| Crystal | System | Functional | Remark | Energy relative to rock salt [meV per formula unit] |
|---|---|---|---|---|
| Be-substituted wurtzite MgO (6 Be replacing Mg, 16 formula units) | one special quasirandom structure, stress-free | DFT (LDA) | not checked against measurements; the rock-salt cell is probably only metastable; the rock-salt cell is far from its ideal form; the wurtzite cell's phonons weren't tested | -58.1 |
| Be-substituted wurtzite MgO (8 Be replacing Mg, 16 formula units) | minimum-energy configuration among those examined, at zero applied stress | r²SCAN+rVV10 | not checked against measurements; the rock-salt cell is probably only metastable; the rock-salt cell is far from its ideal form; the wurtzite cell's phonons weren't tested | -143.6 |
| Zn-substituted wurtzite MgO (4 Zn replacing Mg, 16 formula units) | one special quasirandom structure, stress-free | r²SCAN+rVV10 | not checked against measurements; the wurtzite cell's phonons weren't tested | 110.0 |